Q: What does SOGGA give for CoAlGe (100) (P4/nmm, No. 129) (film thickness 11.7 Å)?
A: The net magnetic moment μ is 0.03 μB per atom.